First-principles data

| crystal | space group | system | functional | remark | result |
|---|---|---|---|---|---|
| lead tungsten molybdenum oxide (Pb2WMoO8) | #82 | biaxially strained by +3% in the (100) plane, cell otherwise fixed | PET-OMat-S (machine-learned potential) | - | total energy per atom referenced to zero strain 10.75 meV atom⁻¹; ⟨σ∥⟩ (tension positive) 3.043 GPa |
| Au-In-Sn compound AuInSn | #38 | under uniaxial strain of -2% in the [001] direction | PET-OMAD-S (machine-learned potential) | - | total energy per atom referenced to zero strain 1.048 meV atom⁻¹; uniaxial normal stress (compression negative) -0.706 GPa |
| LiNbO3-type TaLiO3 | - | under uniaxial strain of +1% in the [11-20] direction | DFT (PBEsol) | - | total energy per atom referenced to zero strain 0.546 meV atom⁻¹; uniaxial normal stress (compression negative) 2.035 GPa |
| VNbO4 | Cmmm | +2.4% biaxial strain in the (001) plane | MACE-MPA-0 (machine-learned potential) | - | total energy per atom referenced to zero strain 10.19 meV atom⁻¹; ⟨σ∥⟩ (tension positive) 5.794 GPa |
| ZrSi5N8 | Pm | -1.6% biaxial strain in the (100) plane | CHGNet 0.3.0 (machine-learned potential) | - | total energy per atom referenced to zero strain 3.945 meV atom⁻¹; ⟨σ∥⟩ (tension positive) -3.326 GPa |
| Mg3S2Se | #164 | biaxially strained by +2% in the (11-20) plane | PET-MAD-S 1.6 (machine-learned potential) | - | total energy per atom referenced to zero strain 7.242 meV atom⁻¹; ⟨σ∥⟩ (tension positive) 3.040 GPa |
| rhombohedral TiBaO3 | - | under uniaxial strain of -0.8% in the [0001] direction | rigid-ion Morse (force field) | doubtful | total energy per atom referenced to zero strain 0.817 meV atom⁻¹; uniaxial normal stress (compression negative) -2.526 GPa |
| indium gallium arsenide (In2Ga3As5) | #5 | under uniaxial strain of -3.6% in the [100] direction | DFT (PBEsol) | - | total energy per atom referenced to zero strain 7.996 meV atom⁻¹; uniaxial normal stress (compression negative) -2.765 GPa |
| β-tridymite SiO2 | P63/mmc | +4.5% shear strain between [1-100] and [11-20] | PET-OMat-S (machine-learned potential) | - | total energy per atom referenced to zero strain 5.543 meV atom⁻¹; stress in shear 2.286 GPa |
| Ti-W compound TiW4 | #12 | under uniaxial strain of -2.25% in the [010] direction | PET-OMat-S (machine-learned potential) | - | total energy per atom referenced to zero strain 6.302 meV atom⁻¹; uniaxial normal stress (compression negative) -5.589 GPa |
| Ce3ZrO8 | C2/c | +2.4% biaxial strain in the (010) plane | DFT (PBEsol) | - | total energy per atom referenced to zero strain 15.92 meV atom⁻¹; ⟨σ∥⟩ (tension positive) 7.920 GPa |
| ZnTe | F-43m | +3% biaxial strain in the (001) plane | DFT (r2SCAN) | - | total energy per atom referenced to zero strain 10.19 meV atom⁻¹; ⟨σ∥⟩ (tension positive) 1.832 GPa |
| rhombohedral AlBiO3 | - | +3.6% shear deformation between [0001] and [1-100] | PET-OMAD-S (machine-learned potential) | - | total energy per atom referenced to zero strain 2.952 meV atom⁻¹; stress in shear 2.331 GPa |
| WSSe | #164 | biaxially strained by -1.2% in the (0001) plane | GFN1-xTB (tight binding) | - | total energy per atom referenced to zero strain 3.645 meV atom⁻¹; ⟨σ∥⟩ (tension positive) -2.768 GPa |
| trigonal Se | #152 | under uniaxial strain of +1% in the [11-20] direction | r²SCAN+D3(BJ) | - | total energy per atom referenced to zero strain 0.052 meV atom⁻¹; uniaxial normal stress (compression negative) 0.103 GPa |
| SnMg2SiN4 | #82 | biaxially strained by +1.5% in the (100) plane | PET-OMat-S (machine-learned potential) | - | total energy per atom referenced to zero strain 3.538 meV atom⁻¹; ⟨σ∥⟩ (tension positive) 3.003 GPa |
| Mn-Ir-Pd compound Mn2IrPd | #12 | biaxially strained by +2% in the (001) plane | MACE-MPA-0 (machine-learned potential) | - | total energy per atom referenced to zero strain 7.112 meV atom⁻¹; ⟨σ∥⟩ (tension positive) 3.714 GPa |
| titanium platinum silicide (TiPtSi) | #216 | under uniaxial strain of -0.5% in the [001] direction | RPBE | - | total energy per atom referenced to zero strain 0.166 meV atom⁻¹; uniaxial normal stress (compression negative) -0.613 GPa |
| MgBi | P-6m2 | +2% biaxial strain in the (0001) plane | DFT (PBEsol) | doubtful | total energy per atom referenced to zero strain 3.209 meV atom⁻¹ |
| NiCoGeSi | #6 | -2.4% [100] uniaxial strain, lateral dimensions fixed | MACE-MPA-0 (machine-learned potential) | - | total energy per atom referenced to zero strain 7.184 meV atom⁻¹; uniaxial normal stress (compression negative) -7.901 GPa |
| calcium lead fluoride (Ca3PbF8) | #65 | biaxially strained by +3% in the (001) plane, cell otherwise fixed | PET-MAD-S 1.6 (machine-learned potential) | - | total energy per atom referenced to zero strain 13.90 meV atom⁻¹; ⟨σ∥⟩ (tension positive) 4.826 GPa |
| wurtzite AlAs | - | under uniaxial strain of -3.6% in the [11-20] direction | r²SCAN+D4 | - | total energy per atom referenced to zero strain 11.73 meV atom⁻¹; uniaxial normal stress (compression negative) -4.674 GPa |
| Ca2Sc2CAs2 | P-6m2 | +2.4% uniaxial strain along [0001] | DFT (PBEsol) | - | total energy per atom referenced to zero strain 3.529 meV atom⁻¹; uniaxial normal stress (compression negative) 2.287 GPa |
| SbI3 | - | two-dimensional structure, biaxial in-plane strain ε = -0.8% | DFT (PBEsol) | - | total energy per atom referenced to zero strain 0.554 meV atom⁻¹; average in-plane stress (tensile positive) -0.147 N/m |